Calculated properties

Calculations on TiMn2 (#194) with DFT (PBE) yield a site-resolved spin magnetic moment of Ti of 0.00 μB and a site-resolved spin magnetic moment of Mn of 0.00 μB. Calculations on Ti2Co2Pt2ZnAl (P-4m2) with r²SCAN+SOC yield a μ_orb of Co (spins ∥ c) of 0.036 μB, a μ_orb of Pt (spins ∥ c) of 0.022 μB and an orbital contribution to the Co magnetic moment with spins oriented along the a axis of 0.038 μB. Calculations on Al at a substitutional site neighboring In at a substitutional site in germanium with HSE06 hybrid DFT (remark: shallow levels aren't counted) yield an upper limit of the stable charge-state range of 0 e and a lowest stable net charge of -2 e. With r²SCAN+SOC, we obtain for Ti2FePdPt2Al2 (P-4m2) a magnetic anisotropy constant K of -0.54 MJ/m³ and a MCA energy of -0.39 meV per magnetic atom. Calculations on CsHg2S2Cl (Pmmn) with r²SCAN+rVV10 yield a Hg NQCC (absolute value) of 661 MHz and a highest nuclear quadrupole resonance frequency of mercury of 333 MHz. Calculations on a film of a-Sc0.9Ga0.1O1.5 on 4H-SiC with r2SCAN meta-GGA (remark: a learned potential made the glass) yield a density of the dielectric of 3.797 g/cm³ and a relative permittivity of the insulating film at optical frequencies of 4.108. With r2SCAN meta-GGA, we obtain for Ra3IrO6 (#12) an EFG tensor eigenvalue Vzz for Ir of -2.10 ×10²¹ V/m², an Ir quadrupolar asymmetry parameter ηQ of 0.19, an Ir NQCC (absolute value) of 41.4 MHz and a highest nuclear quadrupole resonance frequency of iridium of 20.8 MHz. With HSE06 hybrid DFT, we obtain for O on F's site in Na5Nd4Si4O16F (I-4) (remark: 4f levels left out) a charge-state transition level (0/+) referenced to the VBM of 1.41 eV, a charge-state transition level (0/+) under the CBM of 4.91 eV, a charge-state transition level (-/0) referenced to the VBM of 1.98 eV and a charge-state transition level (-/0) under the CBM of 4.34 eV. With r²SCAN with HSE06 band edges, we obtain for Sb on Ge's site in Lu6Ge4O17 (P2/c) (site 4g at 0.28 0.08 0.23, in the growth that favours it most) an E_form (EF at midgap) of 1.25 eV. With r2SCAN meta-GGA, we obtain for silver(II) sulfate (#2) (T/K = 300) a phonon thermal conductivity in the a direction inside one 100 nm grain of 2.7 W/m·K, a lattice thermal conductivity κL of an individual 100 nm crystallite along the b axis of 3.4 W/m·K and an intragrain lattice thermal conductivity along c for a grain size of 100 nm of 2.8 W/m·K. With r2SCAN meta-GGA, we obtain for CsIrTeO6 (#74) an Ir NQCC (absolute value) of 620 MHz and a highest nuclear quadrupole resonance frequency of iridium of 317 MHz. Calculations on Sc6PtAg5 (Immm) with r2SCAN meta-GGA yield an EFG tensor eigenvalue Vzz for Pt of -3.98 ×10²¹ V/m² and a Pt quadrupolar asymmetry parameter ηQ of 0.43. Calculations on a film of a-Ti0.9Y0.1O1.95 on gallium nitride with r2SCAN meta-GGA (remark: a learned potential made the glass) yield a density of the dielectric of 3.487 g/cm³ and a relative permittivity of the insulating film at optical frequencies of 4.427. With r2SCAN meta-GGA, we obtain for NbMnCoPt (Pmmm) an EFG tensor eigenvalue Vzz for Pt of -0.15 ×10²¹ V/m² and a Pt quadrupolar asymmetry parameter ηQ of 0.32. With r²SCAN with HSE06 band edges, we obtain for a native K interstitial in scheelite-type potassium periodate (Δμ from equilibrium with the host's decomposition products) (remark: further charges may be stable) a formation energy in the +1 charge state with the Fermi level at the valence band maximum of -1.40 eV and a formation energy in the -1 charge state with the Fermi level at the valence band maximum of 6.79 eV. With r²SCAN+SOC, we obtain for NaMnCrCl6 (#163) a μ_orb of Mn (spins ∥ c) of 0.005 μB and a Mn orbital moment for magnetization along [1 −1 0] of 0.004 μB. With r2SCAN meta-GGA, we obtain for Mg2PtAu (#123) an EFG tensor eigenvalue Vzz for Au of 5.07 ×10²¹ V/m², an Au quadrupolar asymmetry parameter ηQ of 0.27, an Au NQCC (absolute value) of 67.0 MHz and a highest nuclear quadrupole resonance frequency of gold of 33.9 MHz. With r²SCAN with HSE06 band edges, we obtain for substitutional W on the Nb site in BaAlNbO5 (#15) a charge-state transition level (0/+) referenced to the VBM of 3.75 eV, a charge-state transition level (0/+) under the CBM of 0.73 eV, a charge-state transition level (-/0) referenced to the VBM of 4.09 eV and a charge-state transition level (-/0) under the CBM of 0.39 eV. Calculations on MnAuPaO6 (#102) with r²SCAN+U shifted to the HSE06 gap yield an E_onset (direct absorption, α = 10/μm) of 1.38 eV. With r2SCAN meta-GGA, we obtain for the 193Ir Mössbauer parameters of YIrAl4Si2 (#123) an Ir Mössbauer ΔEQ of 1.92 mm/s, an EFG tensor eigenvalue Vzz for Ir of 12.5 ×10²¹ V/m² and an Ir quadrupolar asymmetry parameter ηQ of 0.00. Calculations on CsGdTe2 (R-3m) with r²SCAN+SOC yield a magnetic anisotropy constant K of 0.25 MJ/m³ and a MCA energy of 0.25 meV per magnetic atom. Calculations on MoCr10C3 (#225) with r²SCAN+SOC yield a magnetic anisotropy constant K of 0.24 MJ/m³ and a MCA energy of 0.024 meV per magnetic atom. With r2SCAN meta-GGA, we obtain for AuGe2SiP4 (Fmm2) an EFG tensor eigenvalue Vzz for Au of -7.98 ×10²¹ V/m², an Au quadrupolar asymmetry parameter ηQ of 0.63, an Au NQCC (absolute value) of 106 MHz and a highest nuclear quadrupole resonance frequency of gold of 56.1 MHz. With r2SCAN meta-GGA, we obtain for La3AuC (#11) an EFG tensor eigenvalue Vzz for Au of -22.7 ×10²¹ V/m², an Au quadrupolar asymmetry parameter ηQ of 0.54, an Au NQCC (absolute value) of 301 MHz and a highest nuclear quadrupole resonance frequency of gold of 157 MHz. Calculations on MgAg4Ga4 (#12) with r2SCAN meta-GGA yield a K/μ of 5.05, a longitudinal sound velocity of 3.38 km/s, a vt of 1.34 km/s and a Debye-averaged speed of sound of 1.52 km/s. Calculations on a native W interstitial in Sc2WO6 (#136) (under the most favorable growth conditions for the defect) with r²SCAN with HSE06 band edges (remark: further charges may be stable) yield a formation energy in the +5 charge state with the Fermi level at the valence band maximum of -10.16 eV, a formation energy in the +4 charge state with the Fermi level at the valence band maximum of -7.97 eV, a formation energy in the +3 charge state with the Fermi level at the valence band maximum of -5.09 eV, a formation energy in the +2 charge state with the Fermi level at the valence band maximum of -2.38 eV, a formation energy in the +1 charge state with the Fermi level at the valence band maximum of 0.61 eV and a formation energy in the 0 charge state with the Fermi level at the valence band maximum of 3.93 eV. Calculations on substitutional F on the O site in Li8TaNb7O24 (#146) (9b (0.02 0.67 0.22), allowed μi giving the lowest defect E_form) with r²SCAN with HSE06 band edges (remark: further charges may be stable) yield an E_form (EF at midgap) of -1.01 eV. Calculations on C20H16N2O2 (#2) with r²SCAN+rVV10 shifted to the HSE06 gap yield a V-number of 7.2. Calculations on Hf3Ir2Zn (#65) with r2SCAN meta-GGA yield an EFG tensor eigenvalue Vzz for Ir of 6.90 ×10²¹ V/m², an Ir quadrupolar asymmetry parameter ηQ of 0.13, an Ir NQCC (absolute value) of 136 MHz and a highest nuclear quadrupole resonance frequency of iridium of 68.3 MHz. With r2SCAN meta-GGA, we obtain for NaLiIrF6 (#163) an EFG tensor eigenvalue Vzz for Ir of 45.1 ×10²¹ V/m², an Ir quadrupolar asymmetry parameter ηQ of 0.00, an Ir NQCC (absolute value) of 891 MHz and a highest nuclear quadrupole resonance frequency of iridium of 445 MHz. With r²SCAN+rVV10, we obtain for HgGaCl3 (P21) an EFG tensor eigenvalue Vzz for Hg of -36.4 ×10²¹ V/m², a Hg quadrupolar asymmetry parameter ηQ of 0.28, a Hg NQCC (absolute value) of 340 MHz and a highest nuclear quadrupole resonance frequency of mercury of 172 MHz. Calculations on TiMnPd2 (#139) with r²SCAN+SOC yield a μ_orb of Ti (spins ∥ c) of -0.015 μB, a μ_orb of Mn (spins ∥ c) of 0.012 μB, an orbital contribution to the Ti magnetic moment with spins oriented along the a axis of 0.006 μB and an orbital contribution to the Mn magnetic moment with spins oriented along the a axis of 0.007 μB.